Simulation summary

r²SCAN ΔSCF on r²SCAN+rVV10 geometries run on amorphous HfO₂ surface with OH at an areal density of 6.7 nm⁻², surface O atom (bonded to 4 Hf; 3.5 Å below the surface's top heavy atom) (remark: its lab check passed, but had no case like this; one small patch, and a learned potential made the glass) finished: O 1s binding energy (referenced to the vacuum level, calibrated to one measured line) = 533.94 eV, O 1s binding energy shift relative to the substrate peak = -0.41 eV, initial-state component of the O 1s binding energy shift with respect to the substrate line = -0.42 eV, final-state term of ΔEB(O 1s) relative to the substrate peak = 0.01 eV
LAK with a full core hole on r²SCAN geometries run on underdense amorphous InGaZnO₄ of density 5.53 g/cm³, O atom (neighbours Ga at 1.83 Å (which has 4 O), Zn at 2.05 Å (5 O), Zn at 2.20 Å (5 O), In at 2.27 Å (6 O); 3.55 Å from the defect) at an O vacancy (charge +2; the missing O was bonded to 1 In, 2 Ga and 1 Zn; nearest metals In at 2.4 Å, Ga at 2.5 Å, Zn at 2.5 Å, Ga at 2.7 Å and Ga at 3.3 Å) (remark: such values missed their lab check; a learned potential made the glass) finished: O K-edge absorption onset shift relative to the same atom without the defect = -0.15 eV, ΔE_centroid (O K-edge XAS, relative to the same atom without the defect) = 0.04 eV
optB88-vdW on rev-vdW-DF2 geometries run on bare Mo(110), ordered monolayer of the phosphonic acid C11H25O3P (R-PO(OH)2 → RPO3H* + ½ H2, R = undecyl), 4.77 molecules per nm², 1 per cell (remark: not checked against measurements; noisy by about 0.05 eV) finished: work function of the bare surface = 4.85 eV
DFT-PBEsol run on amorphous SiO2 with 4.1 Si-CH3 per nm², band of the rock of CH3 bonded to Si (the lower in wavenumber of 2 such; 2 modes per cell), 1.5 nm² cell (remark: such values missed their lab check in r2SCAN+rVV10; one small patch, and a learned potential made the glass) finished: intensity-weighted band center in the harmonic approximation = 701 1/cm
rev-vdW-DF2 + harmonic transition-state theory run on outward diffusion of N at the Cu(111) surface, 2.0 N atoms/nm², from its most stable site up to 2.15 Å deep to that on the surface finished: log₁₀ rate constant (s⁻¹) at 200 °C = 9.3, log₁₀ rate constant (s⁻¹) at 300 °C = 10.0, log₁₀ rate constant (s⁻¹) at 400 °C = 10.4
RPBE//rev-vdW-DF2 run on reaction CCHC* → CHC* + C* on Ru(0001) precovered with 3.9 CN per nm², in-plane cell area 1.02 nm² (remark: not checked against measurements; the layer rearranges into a higher form than its reference, and a lower one may exist) finished: surface reaction energy ΔE, each adsorbate in its own cell = 0.39 eV
r²SCAN+rVV10 run on amorphous Si3N4 with 4.3 NH2 and 4.3 NH per nm², reaction N-H* + Ru(EtCp)2 → N-Ru(EtCp)* + EtCpH (Ru(EtCp)2 = bis(ethylcyclopentadienyl)ruthenium) at a full inhibitor layer of hexafluoroacetylacetone (enol) (bound by Hhfac + NH2* → C5HO2F6* + NH3; 1.7 per nm²), 1.16 nm² cell (remark: not checked against measurements; its edge-sharing tetrahedra may be unusually reactive; one patch of a glass that a learned potential made; the slab has a lower form) finished: ETS − E(separated reactants) = 2.53 eV, Ea from the adsorbed state = 3.25 eV, increase in TS energy caused by the inhibitor, relative to the uninhibited surface, each at its best site = 0.92 eV, reaction energy from the separated reactants to the adsorbed products = 1.96 eV, energy of the separated products relative to the separated reactants = 3.39 eV
DFT-r2SCAN run on non-crystalline In–Ga–Zn oxide with [In]:[Ga]:[Zn] = 2:1:3, In atom (bonded to 6 O; 3.24 Å from the defect) at interstitial H (charge -1; as H on metal; nearest metals In at 1.8 Å, In at 2.5 Å, In at 2.9 Å, In at 3.2 Å and Zn at 3.3 Å) (remark: not checked against measurements; a learned potential made the glass; usually not the lowest form at this charge; without the cell's charged background, about 0.2 eV higher per unit of positive charge; with the core hole its sign may differ) finished: ΔEB(In 1s, initial state) with respect to the pristine-film In average = 0.05 eV, initial-state chemical shift of the In 1s XPS binding energy from the same atom's defect-free value = -0.55 eV
r²SCAN+rVV10 run on (2×1)-reconstructed Si(100) surface with each dimer capped by one OH and one H and all OH on the same side of the row, band of the O-H stretch of OH bonded to Si (4 modes per cell), in-plane cell area of 1.2 nm² finished: intensity-weighted band center in the harmonic approximation = 3782 1/cm, anharmonic vibrational frequency in the Morse approximation = 3593 1/cm, harmonic frequency ω of the deuterated analog (D for H) = 2754 1/cm
r²SCAN + harmonic transition-state theory run on near-interface oxygen vacancy in a-SiO₂/a-InGaZnO₄, structural model 2, 1.2 Å into the amorphous InGaZnO4 from interface 1, total charge +2, reaction: H in the O vacancy + H on a nearby anion → the vacancy + H2 (remark: one path at one site in one model; only H's modes are counted; no tunnelling; not checked against measurements) finished: KIE (kH/kD) of the reverse reaction at 125 °C = 2.1, KIE (kH/kD) of the reverse reaction at 400 °C = 1.9
r²SCAN ΔSCF on r²SCAN+rVV10 geometries run on pristine TiN(100), N atom (bonded to 2 C and Zr) of intact adsorbed Zr(NMe2)4, adsorbed at an areal density of 0.86/nm² (remark: not checked against measurements; the hole is probably overscreened in this small cell; a charge-transfer final state, so the main line may lie higher) finished: N 1s XPS chemical shift vs. N bonded to 2 C and Zr in gas-phase Zr[N(CH3)2]4 (adsorbate-free surface work function added) = -1.45 eV, final-state (screening) part of the N 1s shift (relative to N bonded to 2 C and Zr in gaseous Zr(NMe2)4, after adding the adsorbate-free surface's work function) = -1.52 eV
HSE06 on r²SCAN geometries run on non-crystalline In–Ga–Zn oxide with [In]:[Ga]:[Zn] = 4:2:3, In atom (bonded to 5 O; 2.90 Å from the defect) at interstitial H (charge +1; as a hydroxyl; nearest metals Zn at 2.3 Å, Zn at 2.4 Å, Zn at 2.8 Å, In at 2.9 Å and Zn at 2.9 Å) (remark: such values missed their lab check, which had only other elements; a learned potential made the glass) finished: ¹¹⁵In NQCC (C_Q) = -255 MHz
DFT-HSE06 run on free-standing 2H-WSe₂ monolayer with an adsorbed Mg atom (remark: such sites, shapes and spins missed their lab check) finished: height of the Mg atom above the outermost atomic plane (q = 0) = 3.04 Å, Bader charge of the Mg atom in charge state 0 = 0.18 e
r²SCAN on r²SCAN+rVV10 geometries run on substrate-free ZrO₂ film with a thickness of 8 cation layers, cut parallel to the (011) plane of the polar Pca21 crystal, polarization along c, H₂O adsorbed on both sides, 4 per side per 38 Å² surface cell (remark: not checked against measurements; includes the effect of the field from its faces' net charge) finished: slab energy in excess of the bulk crystal and free H₂O at 0 K, divided by the total area of both surfaces = -0.339 J/m^2, relative energy ΔE taking the bulk m-phase (P21/c) and isolated H₂O at 0 K as zero = -50.1 meV per cation
LAK on r²SCAN geometries run on non-crystalline In–Ga–Zn oxide with [In]:[Ga]:[Zn] = 1:2:1, O atom (bonded to 2 In and 2 Zn; 3.38 Å from the defect) at an O vacancy (charge +2; the missing O was bonded to 2 In and 1 Ga; nearest metals Ga at 2.0 Å, In at 2.0 Å, In at 2.9 Å, In at 3.4 Å and Ga at 3.5 Å) (remark: such values missed their lab check; a learned potential made the glass; includes a lasting rearrangement of the glass) finished: C_Q (e²qQ/h) of ¹⁷O = -2.37 MHz